Crystal & Symmetry & Case & Theory & Remark & Result & experiment \\
\hline
WMoSi$_{3}$C$_{5}$ & #160 & - & vdW-DF-cx & - & calculated band-gap energy 0.00 eV & - \\
intermetallic ScCrW$_{4}$ & #8 & - & PBEsol & - & calculated band-gap energy 0.00 eV & - \\
intermetallic Cu$_{3}$IrCd$_{8}$ & #221 & - & optB86b-vdW & - & volume per atom 20.6 Å^3/atom & - \\
Te2SeSO8 & Cm, no. 8 & - & PBEsol & - & volume per atom 15.0 Å^3/atom & - \\
intermetallic FeCoPd$_{4}$Ni$_{5}$ & #8 & (001)-plane biaxial strain: -3% & HSE06 & - & N(E) within ~0.4 eV of E$_{F}$ 0.343 states/eV per atom; spin polarization near E$_{F}$ -41.70 %; maximum local spin moment 3.496 μ_B & - \\
MgZrGa6 & C2/m & C2/m order & r²SCAN+D3(BJ)-ATM & doubtful: it includes the strain energy of another functional's geometry & relative energy E$_{rel}$ (reference: P4/mmm ordering) -0.531 meV per atom & - \\
C$_{18}$H$_{14}$N$_{2}$O$_{2}$Te$_{2}$ & #14 & - & HLE17 & doubtful & electron effective mass m* 4.54 m_0 & - \\
Y2Ir2Co & Immm & - & PET-OMat-S (machine-learned potential) & - & volume per atom 19.5 Å^3/atom & - \\
pyrochlore Ca$_{2}$Ta$_{2}$O$_{7}$ & - & - & vdW-DF2 & - & arithmetic mean of the Voigt and Reuss shear moduli 95.16 GPa; VRH-averaged elastic modulus E 234.1 GPa; stiffness matrix element C11 258.0 GPa; stiffness matrix element C12 87.54 GPa; stiffness matrix element C44 102.4 GPa & - \\
intermetallic Co$_{7}$Pt & #225 & - & LDA & - & N(E) within ~0.2 eV of E$_{F}$ 1.257 states/eV per atom; spin polarization near E$_{F}$ -63.97 %; maximum local spin moment 1.737 μ_B & - \\
BiSe2 & R-3m & - & rVV10 & - & volume per atom 28.7 Å^3/atom & - \\
rock-salt ZnO & Fm-3m & -1% uniaxial strain along [111] & HSE06 & - & calculated minimum direct band gap 3.889 eV; ΔE vs. the undeformed cell 0.743 meV per atom; uniaxial normal stress (compression negative) -2.526 GPa & unstrained ZnO (wurtzite, P63mc): band gap = 3.37 eV \\